DFT results

| formula | space group | case | functional | remark | result |
|---|---|---|---|---|---|
| powellite (CaMoO4) | - | - | LDA | - | hole effective mass (harmonic mean over directions) 2.063 m_0 |
| Mg2VO3 | Immm | +2% uniaxial strain along [010] | r²SCAN | - | hole effective mass (harmonic mean over directions) 3.290 m_0; maximum spin magnetic moment on a single atom 2.526 μ_B; strain energy 3.436 meV/atom; applied uniaxial stress (σ > 0 for tension) 5.859 GPa |
| SeO2 | Cc | - | rev-vdW-DF2 | doubtful: it relaxed to a cell whose proportions differ from the given one's by over 8% | hole effective mass (harmonic mean over directions) 2.705 m_0 |
| Mg6GeO8 | Fm-3m | -0.8% (001) biaxial strain | mTASK | doubtful | hole effective mass (harmonic mean over directions) 1.751 m_0 |
| CdHg2ZnS4 | Ama2 | - | r²SCAN | - | hole effective mass (harmonic mean over directions) 0.238 m_0; E − E(I-42m ordering) 16.25 meV/atom |
| ordered Rb0.5Li0.5AgSe | C2/m | - | PBEsol | - | hole effective mass (harmonic mean over directions) 0.601 m_0; VRH shear modulus G 6.83 GPa; Young's modulus E in the Hill approximation 17.01 GPa; isotropic Poisson ratio (VRH) 0.246; speed of sound (longitudinal, polycrystalline) 2.181 km s⁻¹ |
| CS2 | R-3m | - | OFR2 | - | hole effective mass (harmonic mean over directions) 1.416 m_0 |
| Mg2Hg3Zn2S7 | R3m | - | r²SCAN | - | hole effective mass (harmonic mean over directions) 0.418 m_0 |